Computed values

With MACE-MPA-0+D3(BJ) (machine-learned potential), we obtain for a S(O) center (site 7 of 8) in AgNb3O8 (Cm, No. 8) (1/24 substitution) a substitution energy of 3.8 eV.